DFT results

Compound  Space group  Case  Theory  Result
Si2GeSn  R3m  +0.5% uniaxial strain along [0001]  GGA-PBE  mean density of states in a window of roughly ±0.2 eV centred on E$_F$ 0.063 states/eV per atom
InGa$_3$Al$_2$P$_6$  P3m1, trigonal  -  GGA-PBE  elastic stiffness coefficient c$_{13}$ 36.13 GPa; elastic stiffness coefficient c$_{33}$ 155.1 GPa; elastic stiffness coefficient c$_{44}$ 39.48 GPa; ν$_{VRH}$ 0.248; calculated Vickers hardness (empirical relation) 6.814 GPa; v$_L$ (polycrystal) 6.129 km/s